Computed values

Formula	Space group	Method	Remark	Result
W2Nb2CN3	Amm2	PBEsol	without LO-TO splitting	highest-frequency Γ mode without LO–TO splitting 665 cm^-1
Zr8CoNi3	P422	PET-OMat-S (machine-learned potential)	-	bulk elastic modulus 108 GPa